Computed values

Ta on Hf's site near the interface of amorphous HfO2 on amorphous SiO2, 0.1 Å into the amorphous HfO2 from interface 2, at a site bonded to 7 O / HISS (remark: one site in one model; one charge is only metastable; the glass itself may hold the carrier; includes a wider rearrangement of the stack; not converged with the cell's size; the same calculation in HSE06 missed its lab check) / transition level above valence band of amorphous HfO2 (-3/-4) 6.47 eV
near-interface oxygen vacancy in a-HfO2/a-Al2O3, 0.9 Å into the a-Al2O3 from interface 1 / r2SCAN meta-GGA (remark: one site in one model; a lower structure may be missing; the same calculation in HSE06 missed its lab check) / transition level above valence band of amorphous HfO2 (+2/0) 2.88 eV